According to DFT-r2SCAN, HgAg₂SiOTeSe₂ (space group Cm) has a mixing enthalpy with respect to Cm Ag₂HgSiOTe₃ and Cm Ag₂HgSiOSe₃ of 7.033 meV/atom.